PBEsol gives the (100) KAg2AsO4 surface (#121) (8.8 Å thin film) an ionization potential of 5.26 eV.